DFT results

[PBE0-D3(BJ) on r²SCAN+rVV10 geometries] Ta₂O₅ in the amorphous state, one Ar atom, at one supercell's bottleneck, ringed by 5 Ta and 5 O atoms and centred 1.9 Å from the nearest atom of the empty host, with a closest Ar–O contact of 2.65 Å (remark: not checked against measurements; a learned potential made the glass): barrier to permeation (highest point of the easiest path through the glass, relative to the free gas) = 1.67 eV, barrier to diffusion (highest point of the easiest path through the glass, relative to the lowest site) = 1.63 eV
[transition-state theory on HSE06-D3(BJ)//r²SCAN+rVV10] amorphous SiO2 with 4.1 OH per nm², chlorotrimethylsilane adsorbed, 1.45 nm² cell (remark: not checked against measurements; one patch of a glass that a learned potential made; the slab has a lower form): Arrhenius activation energy of molecular desorption (250 °C) = 0.87 eV, log10 of the rate constant of molecular desorption in s⁻¹ (150 °C) = 5.8, log10 of the rate constant of molecular desorption in s⁻¹ (250 °C) = 7.8, log10 of the rate constant of molecular desorption in s⁻¹ (350 °C) = 9.2, log10 of the rate constant of molecular desorption in s⁻¹ (450 °C) = 10.1